First-principles data

Task: estimate the r2SCAN result for V at the coincidence interface of Mo(110) with bcc Ta(110) (one solute atom per 0.63 nm², matched at 9:8 surface cells, rotated by 19.5°, Ta strained by 1.1% and 1.1%) (remark: not checked against measurements; an idealized interface, with no sites tried inside the Ta; an atom of the conductor has entered the other material).
Answer: solute segregation energy to the free Mo fracture surface relative to a substitutional site in bulk Mo (negative if bound) 0.00 eV

Task: estimate the r2SCAN result for an additional Cl atom in a-Mo2C (multi-cell average, minimum-energy site) (remark: a most stable site has a host atom moved to another place, and a lower one may have been missed; a learned potential made the glass).
Answer: distance from Cl to the nearest host atom 2.34 angstrom and N_c of Cl 5.7

Q: What does r2SCAN+rVV10 give for a gain peak (mostly the O-H stretch of OH bonded to Al) in the infrared difference spectrum (after less before, reacting groups only, field normal to the surface, 20 cm-1 line width) of the step O-AlMe(OiPr)* + H2O → O-Al(OH)(OiPr)* + CH4 (earlier: AlMe2(OiPr) monomer binds at O-H and loses Me as CH4) on amorphous InGaZnO4 surface with 6.9 OH groups per nm² (1.2 nm² per periodic cell) (remark: not checked against measurements; one small patch, and a learned potential made the glass; the product may have lower forms)?
A: The IR intensity gain per cell, expressed as a single line of equal peak height is 18 km/mol.

Q: What does r2SCAN ΔSCF on r2SCAN+rVV10 geometries give for an O atom (bonded to H and C, and to La of the surface) of intact adsorbed acetic acid on bare hexagonal La2O3(0001) surface (surface concentration Γ = 0.83 nm⁻²) (remark: its lab check passed, but had no case like this; the substrate's O line converged slowly; at best metastable, as a reacted form is lower)?
A: The O 1s initial-state shift vs. the substrate line is 2.07 eV.

Q: What does r2SCAN give for an In atom (bonded to 5 O; 3.88 Å from the defect) at interstitial H (charge -1; as a hydroxyl; nearest metals Ga at 2.4 Å, In at 2.5 Å, In at 2.6 Å, Ga at 2.9 Å and In at 3.1 Å) in amorphous In-Ga-Zn oxide (In:Ga:Zn = 3:1:1) (remark: not checked against measurements; a learned potential made the glass; it may ionize in a larger cell; metals trap two of the electrons, and in HSE06 such forms are almost never as stable as charge +1; includes a lasting rearrangement of the glass; without the cell's charged background, about 0.2 eV higher per unit of positive charge; with the core hole its sign may differ)?
A: The initial-state In 1s core-level shift (CLS) from the mean In binding energy in the defect-free film is -0.09 eV and the initial-state In 1s core-level binding energy shift relative to the same atom in the defect-free structure is 0.04 eV.

Q: What does B3LYP-D4/C-PCM with no outer waters give for the [Ru(C6H4O2)2(OH)(H2O)]²⁻ anion in water (octahedral, doublet, ligand bound by 4 phenolic O; ligand, in any protonation state: catecholate)?
A: The shortest bond length from Ru to the ligand's phenolic O is 2.044 Å, the longest bond length from Ru to the ligand's phenolic O is 2.064 Å, the d(Ru–OH) is 1.988 angstrom and the d(Ru–OH2) is 2.186 angstrom.

Task: estimate the HSE06-D3(BJ)//r2SCAN+rVV10 result for the reaction Ba* + 2 F* + 2 HNMe2(g) → Ba vacancy + Ba(NMe2)2(g) + 2 HF(g) at a top Ba atom (originally bonded to 7 F) on (111) surface of BaF2 (1.48 nm² slab cell) (remark: r2SCAN+rVV10 missed its lab check on which materials etch).
Answer: overall ΔE per removed atom 9.15 eV

Q: What does r2SCAN on HSE06 geometries give for a Mg–Ga defect pair (MgAl–GaAl) in corundum (Al2O3) (+2 charge state, S = 3/2, symmetry close to C1)?
A: The net spin magnetization summed over all Al sites is -0.06 electrons, the net spin magnetization summed over all Ga sites is 0.00 electrons, the net spin magnetization summed over all Mg sites is 0.00 electrons and the net spin magnetization summed over all O sites is 3.06 electrons.

Q: What does PBEsol on rescaled r2SCAN geometries give for a freestanding 0.64 nm thick membrane with (111) surface orientation, made of TaN [Fm-3m] (5 atomic layers, symmetric Ta termination) (remark: this method missed its lab check on elements' work functions)?
A: The work function is 4.95 eV.

Task: estimate the PBEsol on HSE06 geometries result for a Ga dangling bond (backed by three N) with added F (charge 0; at the interface at the metal face (0001) of Al0.25Ga0.75N; nearest its centre are F at 1.6 Å, Ga at 1.6 Å and O at 1.8 Å) in a stack of slab of Al0.25Ga0.75N with SiO2-covered polar faces (remark: atoms' shifts narrowly missed their lab check; one small model of the interface; the passivant doesn't stay bonded at the defect; the defect has rebonded away from its first site).
Answer: defect-induced initial-state Si 2p core-level shift for one atom 4.2 Å from the defect center -0.13 eV, defect-induced initial-state N 1s core-level shift for one atom 4.2 Å from the defect center 0.04 eV, defect-induced initial-state O 1s core-level shift for one atom 4.2 Å from the defect center -0.35 eV, defect-induced initial-state Ga 2p core-level shift for one atom 4.2 Å from the defect center 0.06 eV, defect-induced initial-state O 1s core-level shift for one atom 4.5 Å from the defect center -0.10 eV and defect-induced initial-state Ga 2p core-level shift for one atom 4.6 Å from the defect center 0.13 eV

Task: estimate the r2SCAN on HSE06 geometries result for an In-on-P antisite defect (InP) in zinc-blende InP (charge q = +2, electron spin 1, symmetry ≈ C_3v) (remark: the ground state is unsure).
Answer: net spin magnetization summed over all In sites 1.27 electrons and net spin magnetization summed over all P sites 0.73 electrons

Task: estimate the HSE06 on r2SCAN geometries result for an O atom (neighbours Zn at 1.88 Å (which has 4 O), Zn at 1.98 Å (2 O), Zn at 2.01 Å (4 O), Zn at 2.12 Å (4 O); 3.12 Å from the defect) at an O vacancy with one H 2.6 Å away (charge -1; as H on metal; the missing O was bonded to 4 Zn; the metals nearest to the vacant site are Zn at 1.5 Å, Zn at 1.6 Å, Zn at 1.8 Å, Zn at 2.1 Å and Zn at 3.5 Å) in a-Ga-Zn-O (cation ratio Ga:Zn = 1:2) (remark: such values missed their lab check; a learned potential made the glass; metals trap two of the electrons, and in HSE06 such forms are almost never as stable as charge +1; the sign means little, as η is near 1).
Answer: ¹⁷O quadrupole coupling C_Q (eQV_zz/h) 1.30 MHz and η_Q 0.92

Q: What does optB88-vdW//rev-vdW-DF2 give for the reaction of adsorbed SiH4 with adsorbed Cl to give adsorbed SiH3 and adsorbed HCl on Rh(211) pre-covered with 5.6 Cl atoms per nm² (slab cell with a surface area of 1.07 nm²) (remark: not checked against measurements; an adsorbed state may be short-lived; only a state on top of the layer, and a chemisorbed one may have been missed; it may split as it lands)?
A: The ΔE_r (each adsorbed species calculated separately) is -1.40 eV.

Task: estimate the rev-vdW-DF2 result for CH3O adsorbed on Ru(0001) precovered with 2.9 tmm per nm² (1.02 nm² cell, tmm: trimethylenemethane) (remark: this method missed its lab check on clean surfaces).
Answer: E_form (ref. CH4(g), H2O(g), H2(g)) 0.83 eV and weakening of adsorption relative to the clean surface (positive if weaker) 0.49 eV

Q: What does PBE0-D3(BJ)/SMD//B3LYP-D4 with no outer waters and a literature proton hydration energy give for H⁺ release from [Hg(C2H7NO)(H2O)3]²⁺ yielding [Hg(C2H7NO)(OH)]⁺ + 2 H2O in water (ligand, in any protonation state: ethanolamine) (remark: the same calculation in ωB97M-V/SMD missed its lab check; the method's mean absolute error on like measurements is 4.1 log units)?
A: The acid dissociation constant (pKa) at 25 °C is -4.8.

Q: What does RPBE on rescaled r2SCAN geometries give for an additional C atom in a-TaC (single periodic cell, energetically preferred site, surrounded by Ta at 2.04, 2.11, 2.23, 2.25, 2.28 Å, static energies without ZPE) (remark: not checked against measurements; a learned potential made the glass)?
A: The solution energy per solute atom at the energetically preferred site, with respect to diamond is -0.03 eV.

Q: What does HSE06 give for a Sb–Al defect pair (SbGe–AlGe) in rutile GeO2 [P42/mnm] (most stable geometry for each charge state) (remark: not checked against measurements)?
A: The formation energy relative to the unstrained crystal at -1.5% hydrostatic volume strain, defect charge 0 is 131 meV, the formation energy relative to the unstrained crystal at +1.5% hydrostatic volume strain, defect charge 0 is -125 meV, the formation energy at -2% (001) biaxial strain relative to the unstrained crystal, q = 0 is 205 meV, the formation energy at +2% (001) biaxial strain relative to the unstrained crystal, q = 0 is -153 meV, the formation energy relative to the unstrained crystal at -1% strain under [100] uniaxial stress, defect charge 0 is 24 meV and the formation energy relative to the unstrained crystal at +1% strain under [100] uniaxial stress, defect charge 0 is -25 meV.

Q: What does RPBE//rev-vdW-DF2 give for the reaction CH3C(CH)O* → CH3CCH* + O* on Ir(100) (remark: not checked against measurements)?
A: The ΔE_r (each adsorbed species calculated separately) is -0.37 eV.

Task: estimate the DD-PBE0 on HSE06 geometries result for a Mn–Cd defect pair (MnGa–CdGa) in α-GaN (charge +1, spin 1, about Cs symmetry, nucleus: Ga with 4 N at 1.88 to 2.05 Å, 3.26 Å from the atom with the most spin, mean of 2 alike) (remark: the isotropic part lacks core polarization).
Answer: ⁶⁹Ga isotropic hyperfine coupling 22.8 MHz and ⁶⁹Ga anisotropic hyperfine parameter b (A∥ = a + 2b) 1.69 MHz

Q: What does optB88-vdW//rev-vdW-DF2 give for MoCl5* dissociation into MoCl4* and Cl* on the Si-terminated (112) surface of tetragonal MoSi2 with 5.6 preadsorbed I atoms per nm² (slab cell with a surface area of 1.24 nm²) (remark: the same calculation in rev-vdW-DF2 missed its lab check on clean surfaces' barriers; the surface itself rearranges; the layer rearranges into a higher form than its reference, and a lower one may exist; the search may have missed a lower arrangement of the layer; it binds differently on the clean surface)?
A: The transition-state energy relative to that on the clean surface, both referenced to the gas phase is 2.43 eV.

Task: estimate the RPBE//rev-vdW-DF2 result for the elementary step H2(ads) + Cl(ads) → HCl(ads) + H(ads) on Al/Co-terminated CoAl(110) at a precoverage of 7.7 Cl nm⁻² (slab cell with a surface area of 0.91 nm²) (remark: DFT didn't follow the whole path; the clean surface's value is doubtful; it binds differently on the clean surface).
Answer: transition-state energy relative to that on the clean surface, both referenced to the gas phase 0.29 eV

Task: estimate the HSE06 result for a vacancy–N defect pair (VO–NO) in ZrSiO4 [I41/amd] (most stable geometry for each charge state) (remark: the spin is unsure; the pair may not be bound; not checked against measurements).
Answer: relaxation volume for q = -3, E_F at the VBM 6.6 Å3, relaxation volume at charge -3, Fermi level at the bottom of the conduction band -6.6 Å3, sensitivity of the defect formation energy to biaxial tensile strain in the (001) plane, charge state -3, electron chemical potential at the VBM -28 meV/%, minimum ∂E_form/∂ε over orientations, uniaxial tension along [100] with lateral relaxation, charge state -3, Fermi level at E_v -18 meV/% and maximum strain derivative of the defect formation energy over orientations, uniaxial tension along [100], charge state -3, Fermi level at the VBM -9 meV/%

Q: What does transition-state theory on PBEsol with r2SCAN+rVV10's prefactor give for the Zr monomer at an A step (square microfacet) on Cu(111) (remark: the same calculation in r2SCAN+rVV10 missed its lab check on barriers; the adatom is metastable, as it's lower once it enters or rearranges the surface)?
A: The k_hop,down per path (T = 25 °C) is 4.9e-10 s⁻¹, the k_hop,down per path (T = 100 °C) is 1e-05 s⁻¹, the k_hop,down per path (T = 250 °C) is 0.89 s⁻¹ and the k_hop,down per path (T = 400 °C) is 480 s⁻¹.

Task: estimate the PBE0-D3(BJ)//ωB97X-D3(BJ) result for gaseous NbCl5(NMe3) (name: pentachloro(trimethylamine)niobium) (remark: not checked against measurements).
Answer: first vertical ionization energy 10.04 eV, adiabatic IE to a weakly bound cationic complex of fragments 8.04 eV, EA_vert 2.49 eV, adiabatic electron affinity EA_ad 2.86 eV and vertical detachment energy of the anion 3.06 eV

Q: What does TASK give for H_i point defect near the interface of a-Al2O3 on a-SiO2 (depth of 4.7 Å in amorphous SiO2 from interface 1, 1 O neighbor(s) in charge state +1, 1 Si neighbor(s) in charge state -1) (remark: one site in one model; includes a wider rearrangement of the stack; not converged with the cell's size; the same calculation in HSE06 missed its lab check)?
A: The ε(+1/-1) − E_VBM, a-Al2O3 is 3.55 eV.

Task: estimate the RPBE//rev-vdW-DF2 result for Pt(CH3C(O)CHC(CH2)O)(acac) dissociation to Pt(acac) + CH3C(O)CHC(CH2)O (all species adsorbed on Pt(111)) (acac: acetylacetonate) (remark: DFT didn't follow the whole path; the saddle is mainly another motion than the bond's breaking).
Answer: activation energy (E_a) relative to the adsorbed reactant state 0.61 eV

Q: What does r2SCAN ΔSCF on HSE06 geometries give for an O atom (bonded to 2 Zn at 1.97 to 2.09 Å and 1 In at 2.18 Å; 3.8 Å from the defect's centre; 6.9 Å into the amorphous InGaZn4O7 from the interface) at N on O's site with added H (charge 0; 6.8 Å into the amorphous InGaZn4O7 from the interface) in a stack of amorphous Al2O3 film on amorphous InGaZn4O7 (remark: atoms' shifts narrowly missed their lab check; one small model of the interface; includes a wider rearrangement of the stack)?
A: The O 1s core-level shift with respect to the mean binding energy in the interior of a-InGaZn4O7 without the defect is -0.68 eV.

Task: estimate the r2SCAN result for Mg/W-codoped Hf0.5Zr0.5O2 in the antipolar Pbca phase, 6.25 cation% Mg and 6.25 cation% W (fully relaxed Hf14Zr14Mg2W2O64 supercell, one special quasi-random structure) (remark: not checked against measurements).
Answer: calculated bandgap energy (counting any defect levels) 3.0 eV

Q: What does r2SCAN give for a Ga atom (bonded to 4 O; 3.27 Å from the defect) at an O vacancy (charge +2; the missing O was bonded to 1 In, 2 Ga and 1 Zn; nearest metals In at 2.0 Å, Ga at 2.3 Å, Zn at 2.4 Å, Ga at 2.4 Å and In at 2.7 Å) in In-Ga-Zn oxide (amorphous, 1:3:2 metal atomic ratio) (remark: not checked against measurements; a learned potential made the glass; includes a lasting rearrangement of the glass; without the cell's charged background, about 0.2 eV higher per unit of positive charge; with the core hole its sign may differ)?
A: The initial-state Ga 1s core-level shift (CLS) from the mean Ga binding energy in the defect-free film is -0.13 eV and the initial-state Ga 1s core-level binding energy shift relative to the same atom in the defect-free structure is 0.16 eV.

Task: estimate the binary-encounter-Bethe (BEB) theory on Hartree-Fock orbitals with an ωB97M-V threshold result for gaseous OsS3 (name: osmium trisulfide) (remark: not checked against measurements).
Answer: total electron ionization cross section at 10 eV 0.0424 Å² and total electron ionization cross section at 12 eV 0.932 Å²

Q: What does r2SCAN+rVV10 give for the band of the skeletal bend at C bonded to three C and Ru (mixed with the rock of CH3 bonded to C; the higher in wavenumber of 2 such; one mode per cell) at the reacting site after the step Ru(dmbd)(CO)3 → Ru(dmbd)(CO)2* + CO* (dmbd = 2,3-dimethylbutadiene) on pristine Al(111) (1.1 nm² per periodic cell) (remark: not checked against measurements; the product may have lower forms)?
A: The absolute IR intensity A per cell (E-field perpendicular to the surface) is 0.0 km/mol.

Q: What does r2SCAN give for B-for-W substitution in amorphous W64B20N16 (average over sites) (remark: not checked against measurements; a learned potential made the glass; sites were chosen for an easy hop of the host's atom)?
A: The ΔE‡ for the hop into a neighboring W vacancy is 0.81 eV.